Task: estimate the HSE06+SOC result for orthorhombic ruthenium diboride.
Answer: S (undoped, 300 K) 1 μV/K, S (undoped, 600 K) 2 μV/K and S (undoped, 900 K) 2 μV/K